With ωB97M-V/SMD//B3LYP-D4, we obtain for the first intermediate in the aqueous cleavage of the Ge-Si bond of GeF3-SiH3 (a cluster model of SiGe) by F⁻ (3 further explicit waters, etchant at 1 mol/L, associative path; at this point: adduct) a Ge–Si(leaving group) Wiberg bond index of 0.91, an IAO net charge q(Ge) of the central atom of 1.47 e and an IAO partial charge of the leaving silicon atom of 0.44 e. With HSE06, we obtain for Y-doped wurtzite AlN with Y on 8.33% of cation sites (fully relaxed, single Al44Y4N48 SQS, single domain) (remark: not checked against measurements) an elastic modulus C11 of 358 GPa, an elastic modulus C12 of 142 GPa, an elastic modulus C13 of 117 GPa, an elastic modulus C33 of 325 GPa and an elastic modulus C44 of 110 GPa. With PBE0-D3(BJ), we obtain for gaseous Ga(NH2) a molecular dipole of 0.69 D, an E_HOMO of -6.70 eV, a calculated HOMO/LUMO gap, ΔEH-L of 5.47 eV, a zero-point vibrational energy (ZPVE) of 60.6 kJ mol⁻¹, an absolute entropy at 298 K (standard state) of 252 J/(mol K) and an ω of the strongest IR band (harmonic) of 310 cm^-1. Calculations on interstitial Zn in a-SiCN:H with 21 at.% H (charge state 0, averaged over cells) with r2SCAN (remark: the glass is a bond-switching model; an electronic state is unsure) yield a Bader atomic charge of Zn at the TS of the hop of 0.50 e, a total magnetisation at the diffusion saddle point of 0 μ_B, a minimum Zn–neighbour separation at the saddle point of the migration path of 2.00 angstrom and a deformation energy of the glass at the diffusion transition state of 2.42 eV. With HSE06-D3//r2SCAN+rVV10, we obtain for hexafluoroacetylacetone (enol) adsorbed on fluorinated β-Ga2O3(010), with 2.9 terminal F and 8.7 bridging F per nm² (molecular adsorbate, areal density 0.73 nm⁻²) (remark: not checked against measurements; the surface is metastable, as it has a lower form) an adsorption energy, defined as E(adsorbate/surface) − E(surface) − E(free adsorbate) of -1.25 eV. With optB88-vdW on rev-vdW-DF2 geometries, we obtain for an ordered monolayer of the phosphonic acid C11H25O3P (R-PO(OH)2 → RPO3H* + ½ H2, R = undecyl) on unmodified molybdenum (110) (3.58 molecules/nm², 1 per cell) (remark: not checked against measurements; noisy by about 0.05 eV) a work function of the surface without the monolayer of 4.85 eV. With rev-vdW-DF2, we obtain for the band of the O-H stretch of hydrogen-bonded OH bonded to Hf and Si (one mode per cell) at the reacting site after the step O-H* + HfCl4 → O-HfCl3* + HCl on a-SiO2 surface at a coverage of 4.1 OH/nm² (simulation cell of 1.5 nm²) (remark: not checked against measurements; one small patch, and a learned potential made the glass; the product may have lower forms) an integrated IR absorption intensity per cell, polarised along the surface normal of 99 km/mol. With optB88-vdW//rev-vdW-DF2, we obtain for Rh(cyclo[CH2CHCHCHCHCH])(EtCp) adsorbed on Rh(111) (remark: the same calculation in rev-vdW-DF2 missed its lab check) a formation energy (reference species: Rh(s), CH4(g), H2(g)) of 10.55 eV. Calculations on nitrogen trapped by the platinum vacancy in PtAl2 (Fm-3m) with r2SCAN+rVV10 on rescaled r2SCAN geometries (remark: not checked against measurements; a lower, broken-up form of the interstitial isn't counted) yield a log₁₀(N_vac/N_host) for a trapped N fraction of 0.5 at T = 100 °C of -37.6, a log₁₀(N_vac/N_host) for a trapped N fraction of 0.5 at T = 400 °C of -21.1 and a log₁₀(N_vac/N_host) for a trapped N fraction of 0.5 at T = 800 °C of -13.5. With B2GP-PLYP-D3(BJ)//ωB97X-D3(BJ), we obtain for the gas-phase ion-pair formation e⁻ + SiCl2(OSiMe3) → SiCl(OSiMe3)⁺ + Cl⁻ + e⁻ (remark: not checked against measurements) a minimum energy thermochemically required for the reaction at 0 K of 7.90 eV. With r2SCAN on HSE06 geometries, we obtain for Al on Zn's site next to a vacancy of In in InGaZnO4 (P2/m) (Ga and Zn ordered in rows, charge -1, spin 1/2, on the In site with 6 O at a mean 2.19 Å, about Cs symmetry, nucleus: O with 1 Zn at 2.02 Å and 2 In at 2.22 to 2.23 Å, with the most spin) a CQ(¹⁷O) of -12.3 MHz and a net unpaired spin inside the atomic Voronoi polyhedron of 0.805 electrons. Calculations on an In atom (neighbours O at 2.05, 2.08, 2.11, 2.20 and 2.22 Å; H at 2.18 Å; nearest metal Ga at 3.23 Å; 2.18 Å from the defect) at interstitial H (charge 0; as H on metal; nearest metals In at 2.0 Å, In at 2.2 Å, Ga at 2.3 Å, In at 2.5 Å and In at 3.3 Å) in amorphous indium gallium zinc oxide with an atomic ratio of In:Ga:Zn = 4:2:3 with LAK on r2SCAN geometries (remark: a learned potential made the glass; this form is never the stable one in HSE06) yield a s-like net spin within the atom's PAW radius of -0.006 electrons, a p contribution to the atom's net spin in its projector augmented-wave (PAW) sphere of -0.008 electrons and an atomic d spin population ρd within the PAW radius of 0.001 electrons. Calculations on a vacant O site (Va(O)) in Si2N2O (Cmc21) (lowest-energy structure taken separately for each charge) with HSE06 (remark: not checked against measurements) yield an Ω_rel at q = 0 of -9.2 Å³, a slope of the defect formation energy versus biaxial strain in the (001) plane (tensile positive) for charge state 0 of 227 meV/% and a formation energy change per unit tensile strain under [100] uniaxial stress, defect charge 0 of 160 meV/%. Calculations on single Pd atom on suspended pristine single-layer 1H-WSe2, 2% biaxial tension applied (TS for passing through the sheet) with r2SCAN+rVV10 yield an energy required to deform the sheet of 5.29 eV. With r2SCAN on r2SCAN+rVV10 geometries, we obtain for a C atom (in C6H18N3Zr; bonded to 3 H and N; one of 6 alike) of the adsorbed product of the step O-H* + Zr(NMe2)4 → O-Zr(NMe2)3* + HNMe2 on hydroxylated monoclinic HfO2(-111), with 2.3 terminal OH and 2.3 bridging OH per nm² (coverage 0.76 per nm²) (remark: the product may have lower forms) a ground-state Bader charge of C of 0.40 e, a net Bader charge of the core-ionized carbon atom, core-hole charge included of -0.75 e, an adsorbate Bader electron gain in the core-hole state (overstates charge transfer) of 0.15 and a spread of initial-state C 1s binding-energy shifts over like sites (maximum minus minimum) of 0.18 eV. With ωB97M-V/SMD//B3LYP-D4, we obtain for hydrolytic Si–O scission aided by H3PO4(aq) in the Si(OSiH3)(CH3)2-OSiH3 cluster representing a low-k SiCOH dielectric (3 extra explicit H2O, [etchant] = 1 M, direct route, no adduct) (remark: this method missed its lab check) a relative electronic energy of the pre-reactive complex (separated reactants set to zero) of -38.9 kJ mol⁻¹, an electronic energy of the transition state relative to the separated reactants (Si-O forms, Si-O breaks and 4 H transfers) of 43.8 kJ/mol and a ΔEel(separated reactants → product complex) of -29.8 kJ mol⁻¹.